Simulation summary

C14H8N2 (#15)
functional: r2SCAN+rVV10
nearest neighbours (C–H): 1.08 Å
nearest neighbours (C–N): 1.16 Å
nearest neighbours (C–C): 1.38 Å

PbMnPuO6 (#163)
functional: r2SCAN
nearest neighbours (Mn–O): 1.90 Å
nearest neighbours (Pu–O): 2.06 Å
nearest neighbours (Pb–O): 2.53 Å

Sr5Ga6 (Cmmm)
functional: r2SCAN
nearest neighbours (Ga–Ga): 2.50 Å
nearest neighbours (Sr–Ga): 3.31 Å

LaCeH2Cl4 (#187)
functional: r2SCAN+rVV10
nearest neighbours (Ce–H): 2.31 Å
nearest neighbours (La–H): 2.31 Å
nearest neighbours (Ce–Cl): 2.90 Å
nearest neighbours (La–Cl): 2.92 Å

SrNiPtGe2 (#119)
functional: r2SCAN
nearest neighbours (Ni–Ge): 2.45 Å
nearest neighbours (Pt–Ge): 2.45 Å
nearest neighbours (Sr–Ge): 3.32 Å

TmCo12B6 (#166)
functional: r2SCAN
nearest neighbours (Co–B): 2.00 Å
nearest neighbours (Tm–B): 2.98 Å

Ta6Fe5Ni (#71)
functional: r2SCAN
nearest neighbours (Ta–Fe): 2.63 Å
nearest neighbours (Ta–Ni): 2.66 Å

Rh3Cu (#139)
functional: r2SCAN
nearest neighbours (Rh–Cu): 2.65 Å
nearest neighbours (Rh–Rh): 2.65 Å

V3Fe2N (#213)
functional: r2SCAN
nearest neighbours (V–N): 2.01 Å
nearest neighbours (Fe–Fe): 2.38 Å

NiFe3Cr2(PO4)6 (#1)
functional: r2SCAN+U
nearest neighbours (P–O): 1.50 Å
nearest neighbours (Fe–O): 1.88 Å
nearest neighbours (Ni–O): 1.90 Å
nearest neighbours (Cr–O): 2.01 Å

C14H12F2MgO6 (#14)
functional: r2SCAN+rVV10
nearest neighbours (H–O): 0.98 Å
nearest neighbours (H–C): 1.08 Å
nearest neighbours (C–O): 1.25 Å
nearest neighbours (C–F): 1.35 Å
nearest neighbours (C–C): 1.38 Å
nearest neighbours (Mg–O): 2.04 Å

ZrCu6Si2 (#123)
functional: r2SCAN
nearest neighbours (Si–Si): 2.30 Å
nearest neighbours (Cu–Si): 2.31 Å
nearest neighbours (Cu–Cu): 2.53 Å
nearest neighbours (Zr–Si): 2.88 Å